PBEsol gives Cs2Li2SeS (P-1) (remark: doubtful: it relaxed to a cell whose proportions differ from the given one's by over 8%) a computed band gap of 1.97 eV.
r2SCAN predicts that substitutional gold on the magnesium site in CaMgAg₅ (I-4m2, tetragonal) (1 in every 4 substituted) has a lattice parameter a of 7.139 Å, a c lattice constant of 5.419 Å, an average of the 10 shortest interatomic distances from the doping site of 2.888 Å and a relative change in volume per atom of -0.276 %.